[r2SCAN meta-GGA] ordered Mg0.25Zn0.75Se [P-43m], interstitial Si atom (Si_i), an ordered alloy (remark: the spin is unsure; a lower state may be missing; the guest may have taken a host atom's site): no. of unpaired electrons for defect charge +4 = 0.0